First-principles data

According to PBEsol, MgCd3S4 [R3m] (-4.5% biaxial strain in the (10-10) plane) (remark: without LO-TO splitting) has a highest phonon wavenumber at q = 0 (without LO–TO splitting) of 377 1/cm. At the HSE06 level, MgZn4Te5 [I-4m2] shows an E_f of -0.70 eV per atom. At the PBEsol level, RuNiAgAl2 [I4mm, no. 107] (+2.25% equibiaxial strain in (001), other strain components zero) shows an electron-phonon resistivity at 300 K of 12.6 uOhm cm. At the PBEsol level, CdAl2GeSbAs3 [Cm, no. 8] shows a mean atomic volume of 25.2 Å³/atom.